Computed values

cubic Ni2AuSn (F-43m) by DFT (r2SCAN) → density of states within about 0.2 eV of the Fermi level 0.584 states/eV per atom, mean Fermi velocity 6.176 10⁵ m/s
TaNbPt (P4/nmm) by hybrid DFT (HSE06) → density of states within about 0.2 eV of the Fermi level 0.579 states/eV per atom